Calculations on the (11-20) surface of NiCuAl3 [P-3m1] (6.1 Å film) with PBEsol yield a specific surface energy of 1.56 J/m^2.
With PBEsol, we obtain for fcc Ru(111) (8.8 Å slab) (remark: doubtful: it includes the strain energy of another functional's geometry) a specific surface energy of 2.83 J/m^2.
Calculations on the (010) surface of TiIrO4 [Cmmm] (9.8 Å film) with LDA yield a density of electronic states g(E) within roughly 0.2 eV on either side of the Fermi level of 0.517 states/eV per atom.
Calculations on a nanosheet of Ge₄Se₃Te [Cmc2₁, orthorhombic] (1-layer slab) with LDA yield an EA of 3.71 eV.
With PW91, we obtain for an In atom occupying a Sn lattice site (InSn) (next to 1 Si and 3 Sn) in Sn₂GeSi [R3m, rhombohedral] (on 1 of 14 sublattice sites) (remark: doubtful: it includes the strain energy of another functional's geometry) a substitutional energy of 0.15 eV.
Calculations on CdS(10-10) [P6₃/mmc, hexagonal] (6.6 Å slab) with r2SCAN yield a valence band maximum below the vacuum level of 5.91 eV. In the lab, CdS (phase not stated) shows an ionisation energy of 7.26 eV (photothreshold).
With PBEsol, we obtain for Cd₅S₃SeTe(11-20) [R3m, rhombohedral] (4.2 Å slab) an EA of 3.74 eV.
With PET-OMAD-S (machine-learned potential), we obtain for MnP-type PtGe(010) [Pnma, orthorhombic] (5.6 Å slab) a specific surface energy of 1.37 J/m^2.
Calculations on Zr₃NbC₄(11-20) [R-3m, rhombohedral] (6.6 Å slab) with PBE yield a workfunction of 3.24 eV.
With PBEsol, we obtain for beta-Ge₃N₄(0001) (4.7 Å slab) (remark: doubtful: it includes the strain energy of another functional's geometry) a specific surface energy of 2.21 J/m^2.
Calculations on CsNaPdI₂Br₄ [I-4m2, tetragonal] with r2SCAN yield a volume of 34.8 Å³ per atom.
With PW91, we obtain for Zn₆SeTe₅ [C2, monoclinic] an effective mass of electrons of 0.09 m_0.